Simulation summary

1. Bi2As2STe5 in R3m: r2SCAN+rVV10 electron band mass 0.14 m_0
2. YPd2ZnGa2 in P-3m1: r2SCAN+SOC formation energy per atom -0.7 eV/atom
3. BaScZn2Ge2 in P-3m1: vdW-DF3-opt2 (remark: doubtful: it includes the strain energy of another functional's geometry) formation energy per atom -0.6 eV/atom
4. 1T-VTe2 in P-3m1, biaxially strained by -4.5% in the (0001) plane: HSE12s maximum spin magnetic moment on a single atom 1.952 μB
5. Ca2AuBi in Fm-3m, biaxially strained by -0.75% in the (001) plane: revTPSS strain energy E_s 1.095 meV atom⁻¹, average in-plane stress (tensile positive) -0.796 GPa
6. Ca3Ag in Pm-3m: r2SCAN near-Fermi-level density of states (DOS, window half-width ≈ 0.2 eV) 0.881 states/eV per atom, avg. Fermi velocity v_F 3.378 10⁵ m/s
7. Pd8NiPt in Cmmm: EAM (force field) cell volume per atom 14 Å^3/atom
8. RbGaTe2 in I4/mcm: LDA formation energy per atom -0.7 eV/atom
9. monoclinic AlNbO4 in C2/m, biaxially strained by +2% in the (001) plane, cell otherwise fixed: HSE06 computed VBM–CBM gap 5.0 eV
10. RhSn2 in I4/mcm: r2SCAN+D3(BJ) near-Fermi-level density of states (DOS, window half-width ≈ 0.2 eV) 0.369 states/eV per atom
11. Hf2SnS3Te3 in P3m1: rVV10 c33 39.22 GPa, c44 5.56 GPa, Poisson's ratio ν_H in the Hill approximation 0.310
12. L12-ordered Au3Cu, -1.5% uniaxial deformation along [111]: PET-OMAD-S (machine-learned potential) strain energy E_s 1.266 meV atom⁻¹, uniaxial normal stress (compression negative) -1.756 GPa
13. Cd3ZnO4 in Pm, +3.6% shear deformation between [001] and [010]: r2SCAN ⟨d_NN⟩ 2.077 Å, minimum distance from O to its nearest neighbors 1.958 Å, maximum distance from O to its first-shell neighbors 2.231 Å
14. LiCaP in P-6m2: PBE0 computed VBM–CBM gap 1.7 eV
15. ScZr2Al in P4/mmm: BEEF-vdW cell volume per atom 22 Å^3/atom
16. Ca2TiO4 in I4/mmm, with the lattice vectors of Ca2SiO4: M06-SX computed minimum direct band gap 4.615 eV
17. In4Al2NSbAs4 in Pm: r2SCAN+D4 (remark: doubtful: it includes the strain energy of another functional's geometry) mixing energy relative to In4Al2NSb5 and In4Al2NAs5 in the Pm structure 22.35 meV atom⁻¹
18. NbNiGe in P63mc: PBEsol formation energy per atom -0.5 eV/atom
19. HfV2CN2 in I4mm: HSE12s+SOC computed VBM–CBM gap 0.0 eV
20. ZrTe2 in R-3m: LDA near-Fermi-level density of states (DOS, window half-width ≈ 0.2 eV) 0.351 states/eV per atom, avg. Fermi velocity v_F 5.630 10⁵ m/s
21. CsBaAs in P4/nmm: PBEsol wavenumber of the lowest-lying optical phonon at the Brillouin zone centre (negative if imaginary) 35.22 cm⁻¹
22. Ac2SH4 in R-3m: LDA wavenumber of the lowest-lying optical phonon at the Brillouin zone centre (negative if imaginary) 66.72 cm⁻¹
23. HP-Bi2O3, biaxially strained by -0.8% in the (0001) plane: PBEsol (remark: without LO-TO splitting) highest phonon wavenumber at q = 0 (without LO–TO splitting) 542 cm⁻¹
24. MoCu in Pmmn: r2SCAN cell volume per atom 14 Å^3/atom